First-principles data

formula & symmetry & system & method & formation energy [eV] \\
\hline
NbMo2Pt & P42/mmc & neutral Nb vacancy, 32-atom cell, from the pure elements & PBEsol & 2.3 \\